Computed values

Bi3GaO6 (P21/c), (001) surface, 12.2 Å film; DFT-LDA (remark: doubtful: the cells may differ in a second way, such as a distortion that only some of them made, so their differences needn't come from the stated change); electron affinity χ: 2.8 eV